DFT results

Compound  Symmetry  Case  experiment  Theory  Result
tetragonal Ge3Si  P-4m2  -  -  HSE06  calculated minimum direct band gap 1.17 eV
rhombohedral Nb2O3 (01-12)  R-3c  -  -  r2SCAN  surface formation energy 0.93 J m-2
triclinic MnGa3Nb11MoO36 (110)  P1  -  -  r2SCAN  surface formation energy 0.73 J m-2
monoclinic Cu2BeSiSe2S2  Pc  -  -  HSE06  calculated minimum direct band gap 3.03 eV; crystal density 4.38 g cm⁻³; E_hull (compound itself excluded from the hull) 12 meV atom⁻¹
orthorhombic LuOs2SiC  Cmcm  -  -  r2SCAN  crystal density 13.35 g cm⁻³; E_hull (compound itself excluded from the hull) -8 meV atom⁻¹; crystal binding energy relative to isolated atoms 7.11 eV/atom; electronic DOS g(E_F) 0.39 per eV per atom
rhombohedral TiNb15Co16Ge12Si4 (10-10)  R3m  NM calculation  -  r2SCAN  surface formation energy 2.70 J m-2
ScPd  Pm-3m  (211) surface  -  r2SCAN  work function φ 3.35 eV
hexagonal Pa2CuAu3  P6/mmm  -  -  r2SCAN  V/N 20.1 Å3/atom
hexagonal RbNaDy2O4  P6_3/mmc  -  -  PBEsol  modulus of rigidity 42 GPa; Young's modulus of elasticity 108 GPa
anhydrite (CaSO4)  Cmcm  -  density 2.98 g/cm³ (anhydrite), cohesive energy 2887.8 kJ/mol, or 4.9883 eV per atom (298 K, enthalpy of atomisation at 298.15 K)  r2SCAN+rVV10  crystal density 3.02 g cm⁻³; E_hull (compound itself excluded from the hull) -272 meV atom⁻¹; crystal binding energy relative to isolated atoms 5.23 eV/atom
tetragonal Cs2LiCuTeSe  P4/nmm  -  -  r2SCAN+rVV10  crystal density 5.07 g cm⁻³; E_hull (compound itself excluded from the hull) 66 meV atom⁻¹; crystal binding energy relative to isolated atoms 3.08 eV/atom
YCoGa  Pnma  (101) surface  -  r2SCAN  surface formation energy 1.15 J m-2
trigonal Mg2Si5C5O4  P3m1  -  -  HSE06  calculated band gap E_g 2.36 eV
tetragonal LiPt2Ga (111)  P4/mmm  slab: large  -  RPBE  H adsorption energy (RPBE) -0.46 eV; S adsorption energy (RPBE) -1.05 eV; ΔE_H* − ΔE_S* (RPBE) 0.59 eV
tetragonal KCo4P3  P4/mmm  -  -  r2SCAN  crystal density 5.10 g cm⁻³; E_hull (compound itself excluded from the hull) 45 meV atom⁻¹; crystal binding energy relative to isolated atoms 4.23 eV/atom; electronic DOS g(E_F) 0.56 per eV per atom
tetragonal LaPd6Sn  P4/mmm  -  -  r2SCAN  formation energy from the elements -0.63 eV/atom